Formula; System; Method; Remark; Result
free-standing (101) slab of nonpolar orthorhombic (Pbcn) HfO2 with 5 cation layers; indexed on a 4.9 × 5.7 × 5.2 Å cell, bare; HSE06 on r2SCAN+rVV10 geometries; "not checked against measurements; the k-mesh can miss a band edge"; "energy from the valence band maximum to the vacuum level (average of both surfaces) 7.03 eV; electron affinity referenced to the mean vacuum level of the two surfaces 1.89 eV; calculated bandgap energy (counting any surface states) 5.14 eV"
vacuum-separated ZrO2 (001) slab containing 6 cation layers and constructed from the monoclinic structure (space group P21/c); 1×2 cell, bare; one-shot HSE06 on r2SCAN+rVV10 orbitals and geometries; "this method missed its lab check; the k-mesh can miss a band edge"; mean bulk-based ionization potential (IP) of the top and bottom surfaces 8.64 eV
a free-standing (011) film of 3 cation layers cut from non-polar orthorhombic (Pbcn) Hf0.5Zr0.5O2; indexed on a 4.9 × 5.7 × 5.2 Å cell, Hf and Zr in alternate planes, bare; r2SCAN+rVV10; "not checked against measurements; it may have no barrier to the lower form; only metastable; the k-mesh can miss a band edge"; "ionisation potential referenced to the higher of the two faces' vacuum levels 7.02 eV; IP (surface with the lower vacuum level) 6.59 eV; electron affinity Eea of the termination with the higher vacuum energy 3.12 eV; electron affinity Eea of the termination with the lower vacuum energy 2.69 eV; calculated bandgap energy (counting any surface states) 3.90 eV"